Simulation summary

r2SCAN ΔSCF on r2SCAN+rVV10 geometries run on a-Al₂O₃ functionalized with OH at 7.2 groups/nm², surface Al atom (bonded to 4 O, and to N of the adsorbate; 1.7 Å below the adsorbate-free surface's top heavy atom) beside intact adsorbed Mo(NtBu)2(NMe2)2, 0.45 nm⁻² coverage (remark: its lab check passed, but had no case like this; one small patch, and a learned potential made the glass; the surface is metastable, as it has a lower form; at best metastable, as a reacted form is lower; a bond of the surface opens) finished: Al 2p3/2 core-level shift with respect to the substrate line = 0.37 eV, initial-state contribution to the Al 2p3/2 core-level shift relative to the substrate peak = 0.45 eV, Al 2p3/2 XPS shift due to final-state effects, measured from the substrate's own peak = -0.08 eV
HSE06 ΔSCF on r2SCAN+rVV10 geometries run on AlN(0001) with 75% F coverage relative to the top-layer Al sites, surface Al atom (bonded to 3 N; 2.0 Å below the adsorbate-free surface's top heavy atom) beside reacted ZnEt2 (split into C2H5Zn (on F) and C2H5 (on Al)), 1.00 nm⁻² coverage (remark: its lab check passed, but had no case like this; the slab has an unscreened polarization field; the slab's own field lowers the top's lines by roughly 0.55 eV against the substrate's; other products may be lower; less sure, as electrons probably drifted into a level that the hole pulls down) finished: Al 2p3/2 core-level shift with respect to the substrate line = 0.86 eV
HSE06 ΔSCF on r2SCAN+rVV10 geometries run on unpassivated germanium (100) in the p(2×2) tilted-dimer structure, Al atom (bonded to 3 C, and to 2 Ge of the surface) of intact adsorbed AlMe3, 0.78 nm⁻² coverage (remark: not checked against measurements; at best metastable, as a reacted form is lower) finished: Al 2p3/2 chemical shift referenced to Al bonded to 3 C in trimethylaluminum (TMA) vapor = -0.94 eV
r2SCAN ΔSCF on r2SCAN+rVV10 geometries run on (0001) face of hexagonal-phase La₂O₃ after hydroxylation, with OH at an areal density of 10.0 nm⁻², Al atom (in C2H5Al; bonded to C, and to 3 O of the surface) of the adsorbed product of the step O-H* + O-AlEt2* → (O)2AlEt* + C2H6 (earlier: AlEt3 monomer binds at O-H and loses Et as C2H6), 0.83 nm⁻² coverage (remark: not checked against measurements; one of several forms of this termination; the surface is metastable, as it has a lower form; the product may have lower forms; a little less sure, as it converged slowly) finished: Al 2p3/2 core-level shift (CLS) referenced to Al with 3 bonded C neighbors in the isolated AlEt3 molecule = -2.78 eV, final-state (screening) part of the Al 2p3/2 shift (relative to Al bonded to 3 C in gaseous AlEt3) = -1.06 eV
HSE06 ΔSCF on r2SCAN+rVV10 geometries run on Si(100)(2×1) with 0.5 ML NH₂ and 0.5 ML H paired on each dimer, with NH₂ confined to one side of the row, Al atom (bonded to 3 C, and to N of the surface) of intact adsorbed AlMe3, 0.85 nm⁻² coverage (remark: not checked against measurements) finished: Al 2p3/2 chemical shift referenced to Al bonded to 3 C in trimethylaluminum (TMA) vapor = -3.14 eV
HSE06 ΔSCF on r2SCAN+rVV10 geometries run on hydroxylated α-cristobalite SiO₂(101) (single silanols, 4.9 OH/nm²), Al atom (in AlCl; bonded to Cl, and to 3 O of the surface) of the adsorbed product of the step O-H* + O-AlCl2* → (O)2AlCl* + HCl (earlier: AlCl3 monomer binds at O-H and loses Cl as HCl), 0.61 nm⁻² coverage (remark: not checked against measurements; the product may have lower forms) finished: EB(Al 2p3/2) − EB(Al 2p3/2 of Al bonded to 3 Cl in gas-phase AlCl₃) = -1.80 eV
PBEsol ΔSCF on r2SCAN+rVV10 geometries run on clean RuAl(110) surface, surface Al atom (bonded to 6 Ru and 3 Al, and to Ru of the adsorbate; 0.2 Å below the adsorbate-free surface's top heavy atom; one of 2 alike) beside intact adsorbed (benzene)(1,3-cyclohexadiene)ruthenium, 1.00 nm⁻² coverage (remark: its lab check passed, but had no case like this; partly dissociated, with a bond stretched by over 18%; at best metastable, as a reacted form is lower) finished: Al 2p3/2 core-level shift with respect to the substrate line = -0.08 eV
r2SCAN ΔSCF on r2SCAN+rVV10 geometries run on bare GaAs(110), Al atom (bonded to 3 C, and to As of the surface) of intact adsorbed AlEt3, coverage 0.74 per nm² (remark: not checked against measurements; partly dissociated, with a bond stretched by over 18%) finished: Al 2p3/2 core-level shift (CLS) referenced to Al with 3 bonded C neighbors in the isolated AlEt3 molecule = -0.79 eV, initial-state part of the Al 2p3/2 shift (relative to Al bonded to 3 C in gaseous AlEt3) = 1.37 eV, final-state (screening) part of the Al 2p3/2 shift (relative to Al bonded to 3 C in gaseous AlEt3) = -2.16 eV
HSE06 ΔSCF on r2SCAN+rVV10 geometries run on β-Si₃N₄ (0001) with surface densities of 6.0 nm⁻² for OH and 6.0 nm⁻² for NH, Al atom (bonded to 3 C, and to O of the surface) of intact adsorbed AlEt3, 0.67 nm⁻² coverage (remark: not checked against measurements; the surface is metastable, as it has a lower form) finished: Al 2p3/2 core-level shift (CLS) referenced to Al with 3 bonded C neighbors in the isolated AlEt3 molecule = -1.43 eV
r2SCAN ΔSCF on r2SCAN+rVV10 geometries run on clean Co(0001), Al atom (bonded to C and Cl, and to 3 Co of the surface) of intact adsorbed AlMe2Cl, 1.19 nm⁻² coverage (remark: not checked against measurements; partly dissociated, with a bond stretched by over 18%; at best metastable, as a reacted form is lower) finished: vacuum-referenced Al 2p3/2 BE shift (adsorbate-free substrate's work function added) from the vapor-phase Me2AlCl value for Al with bonds to 2 C and Cl = -2.28 eV, initial-state part of the Al 2p3/2 shift (relative to Al bonded to 2 C and Cl in gaseous AlMe2Cl, after adding the adsorbate-free surface's work function) = 0.83 eV, final-state (screening) part of the Al 2p3/2 shift (relative to Al bonded to 2 C and Cl in gaseous AlMe2Cl, after adding the adsorbate-free surface's work function) = -3.11 eV
r2SCAN ΔSCF on r2SCAN+rVV10 geometries run on hydroxylated wurtzite-phase ZnO(101̄0) carrying 3.0 terminal and 3.0 bridging OH with 3.0 co-adsorbed H₂O per nm², Al atom (in C4H10AlO; bonded to O and C, and to 2 O of the surface) of the adsorbed product of the step O-H* + AlMe2(OiPr) → O-AlMe(OiPr)* + CH4, 0.75 nm⁻² coverage (remark: not checked against measurements; the product may have lower forms) finished: ΔBE(Al 2p3/2) vs. Al bonded to O and 2 C in AlMe2(OiPr) gas = -1.22 eV, initial-state part of the Al 2p3/2 shift (relative to Al bonded to O and 2 C in gaseous AlMe2(OiPr)) = -0.24 eV, final-state effect on the Al 2p3/2 binding-energy shift with respect to Al bonded to O and 2 C in gaseous dimethylaluminum isopropoxide = -0.98 eV